substitutional Zn on an Si site near the amorphous SiO2/amorphous InGaZnO4 interface, 0.5 Å into the amorphous SiO2 from interface 2, at a site bonded to 4 O, Fermi level at the VBM of amorphous InGaZnO4, against hcp Zn and Si
functional: HISS
remark: one site in one model; includes a wider rearrangement of the stack; not converged with the cell's size; a hybrid's energy for a metal is a doubtful reference; not checked against measurements
E_f (q = -1): 9.24 eV
E_f (q = -2): 11.25 eV

CH3CHOH* on (CH3)3CN-precovered Mo(110), 2.9 (CH3)3CN nm⁻², 1.75 nm² surface supercell
functional: r2SCAN+rVV10//rev-vdW-DF2
remark: the same calculation in rev-vdW-DF2 missed its lab check on clean surfaces
formation energy referenced to gas-phase CH4, H2O and H2: 1.37 eV

H_i defect in amorphous In-Mg oxide, cation ratio In:Mg = 5:1, averaged across sites, E_F at the CBM, relative to half the H2 energy
functional: DD-PBE0
remark: a learned potential made the glass; not checked against measurements; some of its traps are shallow in r2SCAN, and may ionise in a larger cell
E_f (q = -1): 0.69 eV

H_i in the interface region of Al2O3 on In-terminated InAs(001), 4.5 Å into the amorphous Al2O3 from interface 2, the lower cation-terminated (001) face of InAs against Al2O3, bonded to 1 O at charge +1, bonded to 2 Al at charge -1, Fermi level at the VBM of InAs, against H2 molecules
functional: HSE06
remark: one site in one model; includes a wider rearrangement of the stack; not converged with the cell's size; not checked against measurements
E_f (q = +1): -1.46 eV

Si on Hf's site near the interface of amorphous HfO2 on amorphous In3GaZn2O8, 0.2 Å into the amorphous In3GaZn2O8 from interface 1, at a site bonded to 6 O, Fermi level at the VBM of amorphous In3GaZn2O8, against Si and hcp Hf
functional: HSE06
remark: one site in one model; not converged with the cell's size; a hybrid's energy for a metal is a doubtful reference; not checked against measurements
E_f (q = +2): 0.68 eV

interstitial O in amorphous In2O3, at a site where it rests at charge 0 as a peroxide ion, with O bonded to In at 2.12 Å, In at 2.20 Å, and O bonded to In at 2.17 Å, In at 2.21 Å, Fermi level at the conduction band minimum, against ½O2
functional: HISS
remark: a learned potential made the glass; not checked against measurements, and a related check on crystals missed; a single hole may be bound too weakly; one site in one model; includes a lasting rearrangement of the glass
E_f (q = -1): 0.62 eV

a-In-Ga-Zn-O (In:Ga:Zn = 3:1:1) containing an O_i defect, site hosting a peroxo group at defect charge 0, one O neighboring Zn at 1.99 Å and In at 2.18 Å, its partner three In at 2.15, 2.24 and 2.64 Å, Fermi level at the bottom of the conduction band, with respect to 1/2 O2
functional: DD-PBE0
remark: a learned potential made the glass; not checked against measurements, and a related check on crystals missed; one site in one model
E_f (q = 0): 0.60 eV

interstitial O atom close to the interface between SiO2 and Si(001) (model no. 2), 1.5 Å into the Si from interface 1, bonded to 2 Si at charge 0, Fermi level at the VBM of Si, against O2 molecules
functional: HSE06
remark: one site in one model; not checked against measurements
E_f (q = 0): -4.54 eV

an O vacancy near the interface of SiO2 on Si0.75Ge0.25(110) strained to Si, 2.6 Å into the amorphous SiO2 from interface 2, at a site bonded to 2 Si, Fermi level at the VBM of Si0.75Ge0.25, against O2 molecules
functional: HSE06
remark: one site in one model; the carrier is trapped on other atoms nearby; its rebonding leaves an atom further out short of a bond; not checked against measurements
E_f (q = +1): 6.34 eV

Ir(CH2CHCH2)(CH2CHCH) on the Al/Ir-terminated (110) surface of IrAl at an initial AlCl coverage of 5.9 nm⁻², 1.02 nm² surface supercell
functional: optB88-vdW//rev-vdW-DF2
remark: the same calculation in rev-vdW-DF2 missed its lab check on clean surfaces; the layer rearranges into a higher form than its reference, and a lower one may exist; an adsorbed state may be short-lived
reaction energy of formation from solid iridium, gaseous CH4 and gaseous H2: 7.80 eV
E_ads − E_ads(clean surface), positive if weaker: 2.81 eV

CH3CHI adsorbed on Ru(0001) precovered with 1.3 dmpd per nm², 1.59 nm² cell, dmpd: 2,4-dimethylpentadienyl
functional: RPBE//rev-vdW-DF2
remark: the same calculation in rev-vdW-DF2 missed its lab check on clean surfaces
formation energy referenced to gas-phase CH4, HI and H2: 2.01 eV

CCHCHCHC adsorbed on Si-terminated TiSi(210) (axes b < c < a)
functional: optB88-vdW//rev-vdW-DF2
remark: the same calculation in rev-vdW-DF2 missed its lab check
formation energy relative to CH4(g) and H2(g): 5.87 eV

V_Al near the Al0.25Ga0.75N/GaN(0001) interface, with the Al0.25Ga0.75N pseudomorphic, 1.6 Å into the Al0.25Ga0.75N from interface 1, the Ga face, (0001), of GaN against Al0.25Ga0.75N, at a site bonded to 4 N, Fermi level at the VBM of GaN, against fcc Al
functional: r2SCAN
remark: one site in one model; not checked against measurements
E_f (q = 0): 9.35 eV
E_f (q = -1): 10.32 eV
E_f (q = -2): 11.66 eV
E_f (q = -3): 13.32 eV

SiHI2 adsorbed on Si-terminated MnP-type RhSi(011) (axes b < a < c) precovered with 4.4 PF3 per nm², 1.58 nm² cell
functional: RPBE//rev-vdW-DF2
remark: the same calculation in rev-vdW-DF2 missed its lab check on clean surfaces
formation energy referenced to gas-phase HI, SiH4 and H2: 0.27 eV

interstitial O near the polar-face SiO2/4H-SiC interfaces, model 3, 2.8 Å into the amorphous SiO2 from interface 1, the Si face, (0001), of 4H-SiC against SiO2, bonded to 2 Si at charge 0, bonded to 2 Si at charge -2, Fermi level at the VBM of 4H-SiC, against O2 molecules
functional: HSE06
remark: one site in one model; not checked against measurements
E_f (q = -1): 3.05 eV
E_f (q = -2): 5.06 eV

Hf_Si close to the HfO2–Si(001) interface, 8.1 Å into the Si from interface 2, the lower (001) face of Si against HfO2, at a site bonded to 4 Si, Fermi level at the VBM of Si, against hcp Hf and Si
functional: r2SCAN
remark: one site in one model; includes a wider rearrangement of the stack; its depth differs with its charge; not checked against measurements
E_f (q = +2): 2.92 eV
E_f (q = +1): 2.84 eV